Calculated properties

Si(100)-(2×1), with one NH2 and one H on each dimer, and every NH2 on the same side of the row, band of the scissor of NH2 bonded to Si (2 modes per cell) at the reacting site after the step N-H* + SiMe3(NMe2) → N-SiMe3* + HNMe2, 1.2 nm² cell / GGA-PBEsol (remark: not checked against measurements; the product may have lower forms) / surface-normal component of the infrared intensity per cell 10 km/mol